We ran DFT-r2SCAN on ordered Cs0.5Li1.5S in P-3m1 ((0001) plane strained biaxially by +1%) and found that its lattice constant a is 5.999 Å, its density is 1.861 g/cm³, its mean distance to the nearest neighbour is 2.500 Å, its shortest distance from S to its first shell of neighbours is 2.226 Å and its longest distance from S to its first shell of neighbours is 2.226 Å.

When Pd2CoNiO4 in P2/m is calculated with PET-OMat-S (machine-learned potential), the volume is 10.9 Å³ per atom.

When Cs2YAsSe in P-6m2 is calculated with DFT-r2SCAN (remark: doubtful), the hole mass (harmonic mean over directions) is 1.292 m_e.

We ran DFT-PBEsol on In2AlAsSb2 in P3m1 (at 6 GPa) and found that its volume is 27.8 Å³ per atom.